Calculated properties

Compound, Symmetry, Case, Functional, Remark, Result
Sb2SeTe2, P2/m, "sheet, 1 layer", rVV10, -, electron affinity 4.8 eV
Ca2OsInO6, P21/c, "neutral F interstitial, 40-atom cell", DFT-PBEsol, not the ground state, net spin moment of the cell 11 μB; largest spin moment on one atom 1.404 μB
CoSe2, Fd-3m, "(001) slab, slab thickness = 4.8 Å", DFT (r2SCAN), -, work function 5.1 eV
ordered Hf0.25Ti0.75Si, Pmc21, "neutral Hf-site vacancy, 32-atom cell, chemical potentials of the pure elements", r2SCAN+SOC, doubtful: it includes the strain energy of another functional's geometry, formation energy 3.5 eV
Au5YMg4, P4/mmm, "Ga-on-Au substitution (site 1 of 3), 1 out of 20", AM05, doubtful: it includes the strain energy of another functional's geometry, substitution energy 0.8 eV
ordered LiMg0.25Zn0.25Cd0.5As, I-42m, -, HSEsol, -, volume 19 Å³/atom
In3Y6O2, I4/mmm, "(101) slab, slab thickness = 13.7 Å", MACE-MPA-0 (machine-learned potential), -, surface energy 0.8 J/m2
AlAgPdHf, F-43m, -, optB86b-vdW, doubtful: it includes the strain energy of another functional's geometry, formation energy -0.5 eV/atom
InTi6Sb2, P-62m, "(10-10) slab, slab thickness = 18.8 Å", DFT (r2SCAN), -, mean distance to the nearest neighbour 2.759 Å; distance between the film's outermost nuclei 17.06 Å; shortest distance between two atoms 2.658 Å
CrMo2WN4, P-6m2, "(11-20) slab, slab thickness = 7.0 Å", BEEF-vdW, doubtful: it includes the strain energy of another functional's geometry, surface energy 2.4 J/m2
Ni2Ge, P63/mmc, "Mo substituting for Ge, 16.7% Mo", MGGAC, -, density of states within about 0.4 eV of the Fermi level 0.600 states/eV per atom
Au5Pt, Cmmm, "(010) slab, slab thickness = 17.9 Å", r2SCAN+SOC, "doubtful: the k-mesh, or the interpolation on it, may be too coarse", density of states within about 0.2 eV of the Fermi level 0.313 states/eV per atom